r2SCAN+rVV10 predicts that a slab model of the monoclinic HfO₂ (1̄11) surface (P21/c, free-standing, 6 cation layers) (adsorbate-free, 2 Sc substituted for Hf and 1 O removed per 44 Å² cell, Sc at surface cation sites) (remark: this method missed its lab check) has a segregation energy from the film's middle (negative if favorable) of -0.808 eV per Sc.